Computed values

[HSE06-D3(BJ)//r2SCAN+rVV10] beta-Si₃N₄ (0001) surface bearing 6.0 NH₂ and 6.0 NH per nm², etch step (*N)2(*NH)Si(NH2) + HF(g) + NH3(g) → (*N)2(*NH)SiF + NH3(g) + NH3(g) (HF replacing NH2, with NH3 as the proton's relay), surface area of 1.50 nm² per cell (remark: not checked against measurements): ΔEco-ads of the two molecules prior to reaction (negative means binding) = -1.17 eV, energy of reaction between the separated reactants and the separated products = -0.90 eV
[rev-vdW-DF2//r2SCAN+rVV10] otherwise H-covered Si(001)-2×1 with rebonded SB steps, reaction SiH3CH3(g) → SiH2CH3* + H* (dissociative adsorption; SiH2CH3 goes to the Ge atom and H to the Si atom) at two neighbouring rebonded atoms at a step's foot (bare Si and bare Ge), 4.73 nm² cell (remark: not checked against measurements): adsorption energy before reaction (negative if bound) = -0.72 eV, E_rxn (product vs. separated reactants) = -2.27 eV
[HSE06 ΔSCF on r2SCAN+rVV10 geometries] clean (0001) face of Al₂O₃ in the alpha phase, surface O atom (bonded to 3 Al, and to Ta of the adsorbate; level with the adsorbate-free surface's top heavy atom; one of 3 alike) beside intact adsorbed TaCl5, coverage 0.73 × 10¹⁴ cm⁻² (remark: its lab check passed, but had no case like this): O 1s core-level binding energy (CLBE, from the surface's pre-adsorption vacuum level, aligned to one measured peak) = 536.32 eV, O 1s binding energy shift relative to the substrate peak = 1.08 eV
[CCSD(T)//PBE0-D3(BJ)] the gas-phase reaction Ga(NEtMe)3 + NH3 → Ga(NH2)(NEtMe)2 + HNEtMe (remark: not checked against measurements): reaction enthalpy at 298 K = -3.4 kJ/mol
[r²SCAN] SiC in P6₃mc, Si-site In at the Si-core 30° partial (Shockley type, basal plane), 4H polytype, Burgers vector 1/3⟨1-100⟩, line along ⟨11-20⟩, glide plane (0001), core structure: glide set, with its core atoms paired along the line, one defect per 12.3 Å of line (remark: this method missed its lab check in Si): defect–dislocation interaction energy, attraction counted as positive, Fermi energy 0.44 eV above the valence band edge = 1.63 eV, defect–dislocation interaction energy, attraction counted as positive, Fermi energy 2.44 eV above the valence band edge = 0.76 eV
[LDA] ZrO₂ with the monoclinic P21/c structure and dual cation substitution by Mg (3.12%) and Ta (6.25%), stress-free, Zr₂₉Ta₂MgO₆₄ SQS supercell, one configuration: average clamped static dielectric constant = 19.8, smallest principal value of εr^S (static) = 16.1, middle principal static relative permittivity at fixed strain = 20.7, greatest principal value of the static relative permittivity tensor at zero strain change = 22.6
[r2SCAN+rVV10] amorphous SiO₂ surface with an OH density of 4.1 nm⁻², reaction O-[C3H9Si]* + MoO2Cl2 → O-MoOCl2(O[C3H9Si])* at a full inhibitor layer of hexamethyldisilazane (bound by SiMe3(NHSiMe3) + H* → SiC3H9* + SiC3H11N; 2.8 per nm²), A = 1.45 nm² per cell (remark: not checked against measurements; one patch of a glass that a learned potential made; the slab has a lower form): apparent activation energy relative to the separated reactants = 1.01 eV, activation energy Ea referenced to the adsorbed state = 1.43 eV, ΔE_rxn (separated reactants → adsorbed products) = -0.40 eV
[rev-vdW-DF2] the reaction WOCl4* + SiCl3* → WOCl3* + SiCl4* on Si-terminated tetragonal WSi2(112) (remark: this method missed its lab check; a lower path, on which other bonds change too, may exist; the barrier may be far too high, as the path may not begin at the reactant's lowest pose; further bonds break past the saddle): ETS − EIS, with the reactants adsorbed separately as the initial state = 2.48 eV
[r2SCAN+rVV10] clean Mo(110) surface, inhibitor layer of CF3C2H4SH (bound by CF3C2H4SH → C3H4SF3* + ½ H2), grafting density 0.7 molecules/nm², 1.54 nm² simulation cell (remark: its electronic state is in doubt): A_vdW/A_surface, with A_vdW the area covered by the molecules' van der Waals spheres = 0.18, largest pinhole diameter = 9.1 Å, mean height of the topmost atoms of the molecules above the surface = 5.1 Å
[vdW-DF2] Cl adatom on a bare Al(111) slab, coverage of 0.91 × 10¹⁴ cm⁻²: length of the shortest adsorbate-to-surface Cl-Al bond = 2.20 Å
[r²SCAN] Y-doped monoclinic HfO₂ (P21/c) with Y on 12.5% of cation sites and charge-compensating vacancies on 3.12% of O sites, polar-phase (111) in-plane lattice, ε∥ = +2%, this phase in its lowest-energy epitaxial orientation, single quasirandom Hf₂₈Y₄O₆₂ supercell (remark: not checked against measurements): average clamped static dielectric constant = 18.3, strain-clamped static relative permittivity normal to the film, long axis at about 55° and twofold axis at about 55° to the normal, which lies in the obtuse angle = 18.8, orientationally averaged ε∞ = 4.53, smallest principal value of εr^S (static) = 15.7, middle principal static relative permittivity at fixed strain = 19.0, greatest principal value of the static relative permittivity tensor at zero strain change = 20.2
[r²SCAN] cubic Sc2O3 in Ia-3, B on Sc's site, on the 24d site with 6 O neighbours at a mean 2.12 Å: d_min(B–O), q = 0 = 1.41 Å, displacement of B from the lattice site in charge state 0 = 0.99 Å, d_min(B–O), q = -2 = 1.39 Å, displacement of B from the lattice site in charge state -2 = 1.52 Å
[RPBE] Si DB with N_2O backbonding near the Si₄O₅N₂/Si(001) interface, 4.1 Å into the amorphous Si4O5N2 from interface 1, total charge 0, reaction: Si-H + HF → Si-F + H2 (remark: one path at one site in one model; an end point may not be fully relaxed; the products have a lower arrangement; not checked against measurements): reaction energy = -0.63 eV
[HSE06 + transition-state theory with a kT/h prefactor] regular Al-O bond near the interface of Al2O3 on Al0.25Ga0.75N(0001), 1.6 Å into the amorphous Al2O3 from interface 1, the Ga face, (0001), of Al0.25Ga0.75N against Al2O3, total charge 0, reaction: among the atoms of Al-O + HF, a step that breaks O-Al, Al-F, O-H and Al-F and forms O-H, O-Al, Al-F and Al-F (remark: one path at one site in one model; a more direct path may be much lower; not checked against measurements): base-10 logarithm of the zero-point-corrected forward rate in s⁻¹ at 125 °C = -17.2, base-10 logarithm of the zero-point-corrected forward rate in s⁻¹ at 400 °C = -4.7, zero-point-corrected log10 of the reverse reaction rate in s⁻¹ at 125 °C = 9.1, zero-point-corrected log10 of the reverse reaction rate in s⁻¹ at 400 °C = 10.9
[r2SCAN-D4//ωB97X-D3(BJ)] dissociative electron capture by gaseous HfHF₂ to give HfHF + F⁻ (remark: not checked against measurements): 0 K thermochemical threshold energy = 3.89 eV
[ωB97M-V//r2SCAN+rVV10] Cl/Si(110), reaction SiCl2(g) + Cl* → SiCl3* (insertion in a surface bond) at a surface Si atom, A = 1.25 nm² per surface cell (remark: not checked against measurements; includes the strain of a crowded layer): Ea (relative to the adsorbed state) = 1.47 eV, TS energy vs. separated reactants = 1.09 eV, reverse barrier height Eb,rev = 1.86 eV, overall kinetic barrier (largest cumulative energy climb between any state and a later one) = 1.47 eV
[LAK on r2SCAN geometries] amorphous In-Ga oxide (In:Ga = 1:2), O vacancy (charge +1; the missing O was bonded to 1 In and 2 Ga; nearest metals Ga at 1.8 Å, Ga at 2.0 Å, In at 2.3 Å, In at 3.3 Å and Ga at 3.5 Å) (remark: not checked against measurements; a learned potential made the glass; it may ionize in a larger cell; this form is never the stable one in HSE06): standard deviation of the full EPR spectrum due to In, Ga and H hyperfine splittings = 107.8 mT, rms EPR linewidth ΔB_rms (whole pattern, In, Ga and H hyperfine structure, top-contributing nucleus left out) = 28.3 mT, PR_spin (fraction of cell, ≈180 atoms) = 0.035
[DD-RSH-CAM] rutile SnO2 in P42/mnm, Ba on Sn's site: d_min(Ba–O), q = -2 = 2.38 Å, displacement of Ba from the lattice site in charge state -2 = 0.27 Å
[r2SCAN+rVV10] AlMe2(OiPr) adsorbed on TiN(111), with a full layer of O in the places of the next N, and H on one O in three, not dissociated, surface concentration 1.08E14 cm-2 (remark: an idealized termination; at best metastable, as a reacted form is lower in r2SCAN+rVV10): net Bader charge of the adsorbate = 0.04 e, ΔΦ = 0.17 eV
[HSE06] zinc-blende CdS, P interstitial (Pᵢ), atoms exchanged with reservoirs of the pure elements (remark: a lower state may be missing; not checked against measurements): formation energy (EF = Eg/2) = 2.65 eV, most stable charge state with the Fermi level at midgap = 1 e, formation energy E_f of the defect with charge +3 for a Fermi level at the top of the valence band = -0.13 eV, formation energy E_f of the defect with charge +2 for a Fermi level at the top of the valence band = 0.69 eV, formation energy E_f of the defect with charge +1 for a Fermi level at the top of the valence band = 1.60 eV, formation energy E_f of the defect with charge 0 for a Fermi level at the top of the valence band = 3.01 eV
[ωB97X-D3(BJ)] gaseous AlMe2(NMe3)⁻, singlet, anion of: dimethyl(trimethylamine)aluminium: r(Al-C) (center to ligand) = 2.066 Å, aluminum–nitrogen distance = 2.578 Å, C–Al–C interatomic angle = 99 deg, minimum C-Al-N angle = 89 deg, widest C–Al–N angle = 90 deg
[HSE06 ΔSCF on r2SCAN+rVV10 geometries] OH-terminated amorphous InGaZnO₄ (6.9 OH nm⁻²), surface Ga atom (bonded to 3 O, and to O of the adsorbate; 1.3 Å below the adsorbate-free surface's top heavy atom) beside intact adsorbed O3, coverage 0.86 × 10¹⁴ cm⁻² (remark: its lab check passed, but had no case like this; one small patch, and a learned potential made the glass; the surface is metastable, as it has a lower form; its calibration, in a metal, may not carry over; a bond of the surface opens): Ga 2p3/2 core-level binding energy (CLBE, from the surface's pre-adsorption vacuum level, aligned to one measured peak) = 1122.35 eV
[HSE06-D3(BJ)//r2SCAN+rVV10] clean strained Si(001)-(2×1), ε∥ = −3.0%, reaction Al (second layer) + Si (top layer) → Al (top layer) + Si (second layer) (direct exchange between the top two layers; the two bonded atoms swap places directly, with no adatom or vacancy to help), A = 2.22 nm² per surface cell (remark: not checked against measurements; its electronic state is in doubt; the reference surface relaxed to a lower form): energy change of the reaction = -0.46 eV, reaction energy to the product at the most stable site found = -0.61 eV
[r²SCAN] alpha-quartz GeO₂, P at the Ge position (P_Ge), charge +1, atom: Ge with 4 O at 1.73 to 1.82 Å, 3.1 Å from the defect: Ge Bader charge q (ground state) = 2.54 e, shift in the QTAIM atomic charge of Ge from its value in the defect-free crystal = 0.02 e